Computed values

| compound | space group | system | functional | density of states within about 0.4 eV of the Fermi level [states/eV per atom] |
|---|---|---|---|---|
| ZnIr2Pd5 | Imma | - | BEEF-vdW | 1.182 |
| CaN$_{4}$Zr$_{3}$ | P6$_{3}$/mmc, no. 194 | neutral Zr vacancy (VZr) (site 2 of 2), 48-atom host supercell | DFT (PBEsol) | 0.210 |